Within isotropic Eliashberg theory in r²SCAN, rhombohedral Ti2Nb2C3 (R-3m, no. 166) (spin-orbit: if heavy) is found to have an isotropic Eliashberg T_c (r2SCAN, SOC-corrected where applicable) of 0.0 K.
Within Eliashberg theory (on r²SCAN's linear response, with PBEsol's spin-orbit correction), rhombohedral Hf4N3 (R-3m, no. 166) (spin-orbit: if heavy) is found to have an isotropic Eliashberg T_c (r2SCAN, SOC-corrected where applicable) of 3.0 K, a T_c (anisotropic Eliashberg, r2SCAN, any SOC correction included) of 3.6 K, an EPC constant λ of 0.56, an Allen–Dynes logarithmic average frequency of 25.6 meV, a linear specific heat coefficient γ_el (r2SCAN, incl. any SOC correction) of 7.67 mJ/(mol K²) and a defect-free London length λ_L calculated with r2SCAN, including the spin-orbit correction if any of 59 nm.
Within isotropic Eliashberg theory in r²SCAN, MnP-type PdSi (Pnma) is found to have an isotropic Eliashberg T_c (r2SCAN, SOC-corrected where applicable) of 0.1 K.
Within isotropic Eliashberg theory in r²SCAN, Mg6RhAg5 (Immm) is found to have an isotropic Eliashberg T_c (r2SCAN, SOC-corrected where applicable) of 0.0 K.